According to rSCAN, the hcp Rh(0001) surface in P6_3/mmc (thickness t = 15.2 Å) (remark: doubtful: it includes the strain energy of another functional's geometry) has a surface energy of 2.12 J/m². According to PBEsol, a neutral Si vacancy (VSi) (site 2 of 2) in ordered Ge0.5Si2.5N4 in I-4 (vs. pure elements, 28 atoms/cell) (remark: doubtful: it includes the strain energy of another functional's geometry) has a formation energy of 10.74 eV. At the PBEsol level, Ti2SO3 in Amm2 shows a density of 4.021 g/cm³, a mean distance to the nearest neighbour of 2.022 Å, a lattice constant a of 3.013 Å, a lattice constant b of 6.456 Å, a lattice constant c of 7.466 Å and a mean distance from O to its 3 nearest neighbours of 1.975 Å. At the PBE level, the Si3CGe2(100) surface in I-4m2 (thickness t = 7.2 Å) shows a work function of 4.64 eV.